DFT results

crystal, case, functional, remark, result
bare MgO (100) substrate, "C atom (in C3H9Si; bonded to 3 H and Si; one of 3 alike) of reacted SiMe3Cl (split into C3H9Si (on O) and Cl (on Mg)), adsorbed at an areal density of 0.71/nm²", r2SCAN ΔSCF on r2SCAN+rVV10 geometries, "its lab check passed, but had no case like this; other products may be lower", "core-level C 1s binding energy (from the vacuum level of the adsorbate-free surface, calibrated to one measured line) 288.69 eV"
silicon (100) surface in the 2×1 reconstruction with one chlorine atom bonded to each dimer atom, "C atom (in C4H10AlO; bonded to 3 H and C; one of 2 alike) of reacted AlMe2(OiPr) (split into C4H10AlClO (with Cl from the slab, with no bond to the surface) and CH3 (on Si)), adsorbed at an areal density of 0.85/nm²", r2SCAN ΔSCF on r2SCAN+rVV10 geometries, "its lab check passed, but had no case like this; other products may be lower", "core-level C 1s binding energy (from the vacuum level of the adsorbate-free surface, calibrated to one measured line) 289.43 eV"
ruthenium (0001) bearing a complete H adlayer in the fcc positions, "C atom (in C11H24N3Zr, which has no bond to the surface; bonded to 3 H and N; C-N 1.44 Å) of reacted ZrCp(NMe2)3 (turned into C11H24N3Zr (with H from the slab, with no bond to the surface)), adsorbed at an areal density of 0.99/nm²", r2SCAN ΔSCF on r2SCAN+rVV10 geometries, "its lab check passed, but had no case like this; other products may be lower; the hole is probably overscreened in this small cell; a charge-transfer final state, so the main line may lie higher", "core-level C 1s binding energy (from the Fermi level, calibrated to one measured line) 286.42 eV"
bare AlN (101̄0) substrate, "C atom (bonded to 3 H and Si; C-Si 1.87 Å) of intact adsorbed SiMe2(NMe2)2, adsorbed at an areal density of 1.08/nm²", PBEsol ΔSCF on r2SCAN+rVV10 geometries, "its lab check passed, but had no case like this; at best metastable, as a reacted form is lower", "core-level C 1s binding energy (from the vacuum level of the adsorbate-free surface, calibrated to one measured line) 290.76 eV"
bare Co(0001), "C atom (in C7H10Pt; bonded to 3 H and C) of reacted Pt(MeCp)Me3 (split into C7H10Pt (on Co) and 2 × CH3 (on Co)), coverage 1.19 per nm²", RPBE ΔSCF on r2SCAN+rVV10 geometries, "its lab check passed, but had no case like this; other products may be lower; the hole is probably overscreened in this small cell; a charge-transfer final state, so the main line may lie higher", "core-level C 1s binding energy (from the Fermi level, calibrated to one measured line) 285.26 eV"
clean W(110) surface, "C atom (bonded to 3 F and C; C-F 1.33 to 1.39 Å, C-C 1.50 Å) of intact adsorbed hexafluoroacetylacetone (enol), adsorbed at an areal density of 0.88/nm²", PBEsol ΔSCF on r2SCAN+rVV10 geometries, "its lab check passed, but had no case like this", "core-level C 1s binding energy (from the Fermi level, calibrated to one measured line) 291.48 eV"
gaseous tris(tert-butoxy)(hydroxy)silane (Si(OH)(OtBu)3), "C atom (bonded to O and 3 C; one of 3 alike), gas phase, single molecule", RPBE ΔSCF on r2SCAN+rVV10 geometries, -, "core-level C 1s binding energy (from the vacuum level, calibrated to one measured line) 291.90 eV; core-level C 1s binding-energy shift (relative to C bonded to 4 H in gaseous CH4) 1.06 eV"
clean Cu(111) surface, "C atom (bonded to 2 F and C, and to Cu of the surface; one of 2 alike) of intact adsorbed hexafluorobutadiene, adsorbed at an areal density of 1.14/nm²", PBEsol ΔSCF on r2SCAN+rVV10 geometries, "its lab check passed, but had no case like this", "core-level C 1s binding energy (from the Fermi level, calibrated to one measured line) 287.58 eV"